Simulation summary

[vdW-DF-cx] strontium magnesium arsenide SrMg2As2 [P-3m1], (11-20) surface plane, 17.6 Å slab: EA = 2.64 eV
[HSE06] Ga5NPAs3 [Imm2], (100) surface, 7.6 Å film: EA = 4.32 eV
[r²SCAN] Zr2TiGeO8 [Imm2], (100) surface, 9.9 Å film: EA = 5.03 eV
[revTPSS] aluminum tungsten oxide Al2WO6 [P-31m], (11-20) surface plane, 9.5 Å slab: EA = 4.79 eV
[PBEsol] orthorhombic perovskite YGaO3 (100) surface, 5.5 Å slab: EA = 3.09 eV
[SCAN+rVV10] Cd5SSeTe3 (11-20) surface [R3m], 8.9 Å slab: EA = 4.06 eV
[rMS-RPBEl] β-sodium azide (10-10) surface, 8.4 Å slab: EA = 1.99 eV
[r2SCAN+D4] Cd2OSe [Pnma], (100) surface, 12.0 Å film: EA = 4.65 eV
[r²SCAN] rubidium chromium vanadium chloride RbCrVCl6, (11-20)-cut slab, approx. thickness 9 Å, F instead of the outermost Cl (remark: doubtful: the cells may differ in a second way, such as a distortion that only some of them made, so their differences needn't come from the stated change): EA = 4.35 eV
[vdW-DF3-opt2] zircon-type scandium orthovanadate (110) surface, 7.2 Å slab: EA = 5.35 eV
[r²SCAN] barium aluminum titanium oxide BaAl2Ti2O8 [P-3], (10-11) surface plane, 8.2 Å slab: EA = 2.06 eV
[r²SCAN] BiGaO3 [Pmc21], (010) surface, 11.8 Å film: EA = 3.75 eV
[SCAN] LuHOSe [P21/m], (010) surface, 7.8 Å film: EA = 2.16 eV
[PBEsol] HgZn3S3Te (11-20) surface [P3m1], 10.0 Å slab: EA = 4.19 eV
[optB88-vdW] InGa2N2As (11-20) surface [P3m1], 5.3 Å slab: EA = 4.60 eV
[HISS] CdI2 (cadmium diiodide), isolated sheet: EA = 3.54 eV